{"compound": "Ag2GaAlTe4", "space_group": "I-42m", "method": "HSE", "calculated band gap [eV]": 0.96}
{"compound": "CuAu2TaTe4", "space_group": "P-42m", "method": "r²SCAN", "volume [Å³/atom]": 29.4}
{"compound": "rutile TiO2", "space_group": "P42/mnm", "method": "MPB, on r²SCAN with the gap of HSE06", "least pitch of two waveguides at 450 nm [nm]": 464}
{"compound": "Sr3Ca2Ge2N6", "space_group": "C2/c", "method": "HSE", "volume [Å³/atom]": 16.4}
{"compound": "BeCrP2O7", "space_group": "P21", "method": "r²SCAN+U", "remark": "the crystal is unstable", "energy given off in reacting with ice [eV per molecule]": 1.69}
{"compound": "Ta2Nb2V7Ge", "space_group": "P-3m1", "method": "GGA-PBEsol", "bulk modulus [GPa]": 204}
{"compound": "AgCu2TaTe4", "space_group": "P-42m", "system": "temperature: 300", "method": "Boltzmann equation in r²SCAN+rVV10", "mean lattice thermal conductivity at 300 K by the Boltzmann equation in r2SCAN [W/(m K)]": 3.73, "lattice thermal conductivity in its worst direction at 300 K by the Boltzmann equation in r2SCAN [W/(m K)]": 2.71, "ratio of the best direction's lattice thermal conductivity to the worst's at 300 K by the Boltzmann equation in r2SCAN": 1.56, "mean width of the phonons, as a share of their frequency, at 300 K by the Boltzmann equation in r2SCAN [%]": 1.40, "share of the lattice thermal conductivity that is tunnelling between modes at 300 K by the Boltzmann equation in r2SCAN [%]": 1.17}
{"compound": "ScCuAl4", "space_group": "I4/mmm", "method": "phonons alone in r²SCAN, at 300 K", "mean free path of electrons at 300 K in r2SCAN [nm]": 18.7}